With PET-MAD-S 1.6 (machine-learned potential), we obtain for Li$_{2}$MgSiS$_{4}$ [I-4] (-2% (001) biaxial strain) a volume of 20.0 Å³ per atom. Calculations on D023 Pd$_{3}$In (under uniaxial strain of +1.5% in the [001] direction) with r2SCAN-L (remark: doubtful: the average over energy may be far from the value at the Fermi level itself, and can even change the other way) yield a density of states within about 0.2 eV of the Fermi level of 0.365 states/eV per atom. With r2SCAN, we obtain for NaBeAs [P63/mmc] (-1% biaxial strain in the (10-10) plane) an energy relative to the unstrained cell of 1.376 meV/atom and a mean in-plane stress, positive in tension of -1.206 GPa. Calculations on WO$_{3}$ [P6$_{3}$22] (constrained to the TeO$_{3}$ lattice) with TASK yield a median energy of the optical transitions of 5.210 eV. Calculations on C2H6Zn [P21/c] (at 3 GPa) with HSE06+D3 yield a calculated smallest direct gap of 5.660 eV. With PBEsol, we obtain for TaRh$_{5}$ [Cmmm] (-0.5% (010) biaxial strain) a volume of 14.0 Å³ per atom. Calculations on Zn$_{2}$Sb$_{2}$O$_{7}$ [C2/m] (under uniaxial strain of +1.2% in the [001] direction) with AK13 yield a calculated band gap of 2.68 eV. Calculations on V$_{2}$Ti$_{3}$Si$_{4}$ [P2$_{1}$/c] (-0.75% (001) biaxial strain) with r2SCAN yield a volume of 14.2 Å³ per atom. Calculations on Lu2IrCo [P4/mmm] with LAK yield a calculated band gap of 0.00 eV. Calculations on Ir5CoNi2 [I4/mmm] with PBEsol (remark: doubtful) yield a net magnetic moment of 0.39 μB per atom. With PET-MAD-S 1.6+D3(BJ) (machine-learned potential), we obtain for Ag2ZnSnSTe3 [Cm] (ε_biax = +2% in the (001) plane) an energy relative to the unstrained cell of 3.231 meV/atom and a mean in-plane stress, positive in tension of 0.844 GPa. Calculations on La2AsN [Fd-3m] with r2SCAN yield an energy relative to the P4/mmm order of -226.3 meV/atom. Calculations on In$_{2}$Al$_{2}$BP$_{5}$ [Cm] with SCAN+rVV10 yield a mean electron effective mass of 0.42 electron masses. With r2SCAN, we obtain for AgYS$_{2}$ [R3m] a volume of 23.7 Å³ per atom. With rVV10, we obtain for FeMoS$_{4}$Cl [P4/nmm] a net magnetic moment of 0.00 μB per atom. With r2SCAN, we obtain for SrLa$_{2}$Ni$_{3}$Ag$_{3}$ [P-62m] a formation energy of -0.14 eV per atom. With LDA, we obtain for CrFe$_{5}$Al$_{2}$ [I4/mmm] (under uniaxial strain of +1.2% in the [001] direction) a calculated band gap of 0.00 eV. With LDA, we obtain for Rb4RuO4 [C2/m] a net magnetic moment of 0.22 μB per atom. With HSE06, we obtain for Rb$_{2}$TeBr$_{2}$Cl$_{2}$I$_{2}$ [C2/m] (under uniaxial strain of -3% in the [010] direction) a lattice constant a of 11.06 Å, a lattice constant b of 10.98 Å, a lattice constant c of 7.880 Å, a density of 3.695 g/cm³, a mean distance to the nearest neighbour of 2.858 Å and a shortest distance from I to its first shell of neighbours of 2.924 Å. Calculations on BaLaTi$_{2}$O$_{6}$ [P4/mmm] (at 10 GPa) with SevenNet-l3i5 (machine-learned potential) yield a volume of 12.1 Å³ per atom. With LDA, we obtain for Pt$_{3}$Al [Pm-3m] a density of states within about 0.2 eV of the Fermi level of 0.673 states/eV per atom and a mean Fermi velocity of 3.837 10⁵ m/s. Calculations on ScKSnS4 [Imma] with HSE06 yield a density of 3.042 g/cm³, a mean distance to the nearest neighbour of 2.626 Å, a lattice constant a of 7.878 Å, a lattice constant b of 8.037 Å, a lattice constant c of 11.42 Å and a mean distance from the K site to its 4 nearest neighbours of 2.835 Å. Calculations on Cr2B [I4/mcm] with PBEsol yield a density of states within about 0.2 eV of the Fermi level of 0.866 states/eV per atom. Calculations on K$_{2}$LiBi [Cmcm] with PET-MAD-S 1.6 (machine-learned potential) yield a formation energy of -0.55 eV per atom. With r2SCAN, we obtain for SrNiCuAu [Pm] (-0.5% (100) biaxial strain) a longest distance from Au to its first shell of neighbours of 3.292 Å and a strain normal to the (100) plane of 0.542 %. Calculations on NaAlAsH [P63mc] with PBEsol yield a formation energy of -0.40 eV per atom. With rMS-RPBEl, we obtain for Ga$_{5}$AlN$_{4}$P$_{2}$ [R3] a volume of 14.1 Å³ per atom. Calculations on KCO$_{2}$H [Cmcm] (-1% (100) biaxial strain) with optPBE-vdW yield an energy relative to the unstrained cell of 0.518 meV/atom and a mean in-plane stress, positive in tension of -0.347 GPa. Calculations on CsS$_{3}$Cl [R3m] with AM05 yield a formation energy of -0.50 eV per atom. With vdW-DF3-opt1, we obtain for InBNSb [P3m1] a density of states within about 0.2 eV of the Fermi level of 0.210 states/eV per atom. With MACE-MPA-0 (machine-learned potential), we obtain for MgHg3S2Se2 [R3m] (+2% biaxial strain in the (0001) plane, other dimensions held) an energy relative to the unstrained cell of 6.967 meV/atom and a mean in-plane stress, positive in tension of 1.912 GPa. Calculations on CrWB$_{4}$ [P6/mmm] with r2SCAN+SOC yield a density of states within about 0.4 eV of the Fermi level of 0.354 states/eV per atom, a largest spin moment on one atom of 2.222 μB and a largest orbital moment on one atom, in size of 0.004 μB.